DFT results

Q: What does an index that was given by hand give for tetragonal BaLa2Se2F4 (space group I4/mmm) (gap: HSE06, wavelength: 193, period: 100, width: 30, height: 150) (remark: with an index that was given by hand)?
A: The optical transmission through the wire-grid polarizer (WGP) at 193 nm is 28 %, the film RI at 193 nm is 2.21 and the extinction coefficient k of the film at 193 nm is 1.17.

Q: What does an index that was given by hand give for ZnIn2SnN4 (space group Pmn21) (gap: HSE06, wavelength: 193, period: 100, width: 30, height: 150) (remark: with an index that was given by hand)?
A: The optical transmission through the wire-grid polarizer (WGP) at 193 nm is 28 %, the film RI at 193 nm is 2.21 and the extinction coefficient k of the film at 193 nm is 1.17.

Q: What does an index that was given by hand give for Sc4Ga4Ti7GeNb4Sb4O48 (space group Cm) (gap: HSE06, wavelength: 193, period: 100, width: 30, height: 150) (remark: with an index that was given by hand)?
A: The optical transmission through the wire-grid polarizer (WGP) at 193 nm is 28 %, the film RI at 193 nm is 2.21 and the extinction coefficient k of the film at 193 nm is 1.17.